{"compound": "the reaction Ru(dmbd)(CO)3* + O* → Ru(CO)3* + CH3C(CH2)C(CH2)(CH3)O* on Ru(10-11)", "system": "dmbd: 2,3-dimethylbutadiene", "method": "harmonic transition-state theory on RPBE//rev-vdW-DF2", "remark": "a much lower path may exist", "log10 of the forward rate coefficient in s⁻¹ per surface site at 200 °C, for unit coverages of the reactants": -6.5, "log10 of the forward rate coefficient in s⁻¹ per surface site at 300 °C, for unit coverages of the reactants": -2.8, "log10 of the forward rate coefficient in s⁻¹ per surface site at 400 °C, for unit coverages of the reactants": -0.2}
{"compound": "CH₂OH* dissociation to CHOH* + H* at the (321) surface of molybdenum", "method": "harmonic transition-state theory on rev-vdW-DF2", "remark": "this method missed its lab check on barriers", "log₁₀ of the forward rate constant k_f (s⁻¹) at 200 °C": 6.3, "log₁₀ of the forward rate constant k_f (s⁻¹) at 300 °C": 7.4, "log₁₀ of the forward rate constant k_f (s⁻¹) at 400 °C": 8.1, "log10 k_b (s⁻¹ per site, unit coverages) at 300 °C": 5.5}
{"compound": "reaction Rh(cod)(Cp)* → Rh(Cp)* + cod* on Rh(211)", "system": "cod: 1,5-cyclooctadiene", "method": "harmonic transition-state theory on r2SCAN+rVV10//rev-vdW-DF2", "remark": "the same calculation in rev-vdW-DF2 missed its lab check on barriers; DFT didn't follow the whole path; the slab's lower magnetic state isn't used", "log₁₀ of the forward rate constant k_f (s⁻¹) at 200 °C": 8.5, "log₁₀ of the forward rate constant k_f (s⁻¹) at 300 °C": 9.3, "log₁₀ of the forward rate constant k_f (s⁻¹) at 400 °C": 9.9, "log10 k_b (s⁻¹ per site, unit coverages) at 300 °C": -5.0, "log₁₀ of the surface reaction probability per collision from the gas phase at 300 °C": 0.0}
{"compound": "the reaction CCHCHCCCHC* → CHCHCCCHC* + C* on Ir(211)", "method": "harmonic transition-state theory on optB88-vdW//rev-vdW-DF2", "remark": "the same calculation in rev-vdW-DF2 missed its lab check on barriers", "log₁₀ of the forward rate constant k_f (s⁻¹) at 200 °C": 0.7, "log₁₀ of the forward rate constant k_f (s⁻¹) at 300 °C": 2.9, "log₁₀ of the forward rate constant k_f (s⁻¹) at 400 °C": 4.4, "log10 k_b (s⁻¹ per site, unit coverages) at 300 °C": -0.4}